{"formula": "YPtBi", "sg": "F-43m", "case": "+1.6% uniaxial strain along [001], other dimensions held", "xc": "HSE03", "calculated VBM–CBM gap [eV]": 0.0}
{"formula": "Ga2SbAs", "sg": "P-4m2", "xc": "DFT (PBE)", "volume [Å³ per atom]": 27}
{"formula": "rocksalt NaH", "case": "-1% biaxial strain in the (001) plane", "xc": "DFT-LDA", "calculated VBM–CBM gap [eV]": 3.6}
{"formula": "Ba2Hf2O5S", "sg": "I4/mmm", "case": "-1.5% uniaxial strain along [110]", "xc": "DFT (PBE)", "average Poisson strain [%]": 0.377}